First-principles data

TiN(111), with a full layer of O in the places of the next N, and H on one O in three, carrying the product of O-H* + CoCp2 → O-Co(C5H5)* + CpH, reaction Co(C5H5)* + H2 → CoH* + CpH, A = 0.93 nm², P = 10 Pa | transition-state theory on r2SCAN+rVV10 (remark: not checked against measurements; the precursor's own reaction is doubtful; the reference surface isn't in its lowest form) | log10 of the rate constant of desorption of the gaseous product in s⁻¹ (250 °C): 7.1 | log10 of the reaction probability per collision (250 °C): -14.1
methylated a-SiO$_{2}$ slab modeling SiOCH, bearing 2.8 Si-CH$_{3}$ groups and 1.4 OH groups per nm², reaction C2H3O2* + HCl → AcOH + Cl* at a full inhibitor layer of acetic acid (bound by AcOH + OH* → C2H3O2* + H2O; 0.7 per nm²), A = 1.45 nm², P = 10 Pa | transition-state theory on optB88-vdW//r2SCAN+rVV10 (remark: r2SCAN+rVV10 missed its lab check on layers' densities and losses; one patch of a glass that a learned potential made; the slab may have a lower form) | log10 of the rate constant of desorption of the gaseous product in s⁻¹ (250 °C): 12.1
native oxide of molybdenum, modeled as amorphous MoO$_{3}$ with 4.1 OH per nm², reaction Ru(tmm)(CO)3 → Ru(tmm)(CO)2* + CO (Ru(tmm)(CO)3 = tricarbonyl(trimethylenemethane)ruthenium) at a full inhibitor layer of acetic acid (bound by AcOH + OH* → C2H3O2* + H2O; 4.1 per nm²), A = 1.46 nm², P = 10 Pa | transition-state theory on optB88-vdW//r2SCAN+rVV10 (remark: not checked against measurements; a structure isn't fully relaxed; one patch of a glass that a learned potential made; the reference layer relaxed to a lower form; with estimated vibrations) | log10 of the rate constant of desorption of the gaseous product in s⁻¹ (250 °C): 12.9
amorphous HfO2 with 6.7 OH per nm², reaction O-H* + Si3H8 → O-SiH(SiH3)2* + H2, 1.19 nm² cell, gas at 10 Pa | transition-state theory on HSE06-D3(BJ)//r2SCAN+rVV10 (remark: not checked against measurements; one patch of a glass that a learned potential made) | log10 of the rate constant of desorption of the gaseous product in s⁻¹ (250 °C): 13.0
amorphous-like RuO$_{2}$ layer on Ru(0001) with 3.8 surface OH per nm² (modelling Ru's native oxide), reaction [C4H11O3P]* + Ru(tmm)(CO)3 → [C4H11O3P]Ru(tmm)(CO)2* + CO (Ru(tmm)(CO)3 = tricarbonyl(trimethylenemethane)ruthenium) at a full inhibitor layer of butylphosphonic acid (bound by BuPO3H2 + OH* → PC4H10O3* + H2O; 3.8 per nm²), A = 1.57 nm², P = 10 Pa | transition-state theory on r2SCAN+rVV10 (remark: not checked against measurements; one patch of a glass that a learned potential made; with estimated vibrations) | log10 of the rate constant of desorption of the gaseous product in s⁻¹ (250 °C): 10.0 | log10 of the reaction probability per collision (250 °C): -15.6
clean (0001) facet of Ru, reaction [C6H5N]H* + Hf(OtBu)4 → [C6H5N]Hf(OtBu)3* + tBuOH (Hf(OtBu)4 = tetrakis(tert-butoxo)hafnium) at a full inhibitor layer of aniline (bound by aniline → C6H6N* + ½ H2; 1.9 per nm²), A = 1.57 nm², P = 10 Pa | transition-state theory on rev-vdW-DF2//r2SCAN+rVV10 (remark: not checked against measurements; with estimated vibrations) | log10 of the rate constant of desorption of the gaseous product in s⁻¹ (250 °C): 11.0 | log10 of the reaction probability per collision (250 °C): -5.4
H/Si(100)-(2×1) at one H per dimer atom, reaction [C4H9O3P]H* + Ru(EtCp)2 → [C4H9O3P]Ru(EtCp)* + EtCpH (Ru(EtCp)2 = bis(ethylcyclopentadienyl)ruthenium) at a full inhibitor layer of butylphosphonic acid (bound by BuPO3H2 + H* → PC4H10O3* + H2; 5.1 per nm²), less one molecule per cell,, A = 1.18 nm², P = 10 Pa | transition-state theory on rev-vdW-DF2//r2SCAN+rVV10 (remark: not checked against measurements; with estimated vibrations) | log10 of the rate constant of desorption of the gaseous product in s⁻¹ (250 °C): 11.7
clean (110) facet of Mo, reaction [CHO2]* + Mo(CO)6 → [CHO2]Mo(CO)5* + CO at a full inhibitor layer of HCOOH (bound by HCOOH → CHO2* + ½ H2; 7.2 per nm²), less one molecule per cell,, A = 1.54 nm², P = 10 Pa | transition-state theory on rev-vdW-DF2//r2SCAN+rVV10 (remark: not checked against measurements; with estimated vibrations) | log10 of the rate constant of desorption of the gaseous product in s⁻¹ (250 °C): 2.3 | log10 of the reaction probability per collision (250 °C): -16.9
bare Cu(111), reaction [C4H9S]* + Si(NCO)4 → NCO* + [C4H9S]Si(NCO)3 at a full inhibitor layer of butanethiol (bound by BuSH → C4H9S* + ½ H2; 6.1 per nm²), less one molecule per cell,, 1.48 nm² cell, gas at 10 Pa | transition-state theory on r2SCAN+rVV10 (remark: not checked against measurements; with estimated vibrations) | log10 of the rate constant of desorption of the gaseous product in s⁻¹ (250 °C): 12.3 | log10 of the reaction probability per collision (250 °C): -19.4